DFT results

The band of the rock of CH2 bonded to C and N (mixed with the rock of CH3 bonded to C; the lower in wavenumber of 2 such; one mode per cell) at the reacting site after the step N-H* + Hf(NEtMe)4 → N-Hf(NEtMe)3* + HNEtMe on alpha-cristobalite SiO2 (101) surface carrying 4.9 × 10¹⁴ NH2/cm² (1.6 nm² surface cell) was studied in PBEsol (remark: not checked against measurements; one of several forms of this termination; the product may have lower forms; rough, from few k-points), where its infrared intensity (per cell, summed over both in-plane directions) equals 2.7 km/mol.
Within PBEsol, the band of the Si-Si stretch of SiH3 bonded to Si (mixed with the motion of the slab's own bonds; one mode per cell) at the reacting site after the step Si2H6(g) → SiH3* + SiH3* (at neighbouring atoms of two dimers in one row (bare Si and bare Ge)) on Si(001)-2×1 with adsorbed H on all spectator sites (2.4 nm² surface cell) (remark: not checked against measurements; the product may have lower forms; less sure, as it couples to atoms that were held; rough, from few k-points) is found to have an infrared intensity (per cell, summed over both in-plane directions) of 3.2 km/mol.